Calculated properties

When B on Si's site next to Cl on C's site in 4H-SiC (P63mc) (4H polytype, charge -1, spin 1/2, on the hexagonal site of C and the quasi-cubic site of Si, about C1 symmetry, nucleus: Cl with 2 Si at 2.14 to 2.44 Å and 1 B at 2.31 Å, part of the defect, 2.44 Å from the atom with the most spin) is calculated with PBEsol on HSE06 geometries (remark: the isotropic part lacks core polarization; in a test radical the isotropic part was over 25% off the all-electron value), the ³⁵Cl isotropic hyperfine coupling constant is 39.8 MHz and the A$_{aniso}$(³⁵Cl) (A∥ = A$_{iso}$ + 2A_aniso) is 2.66 MHz.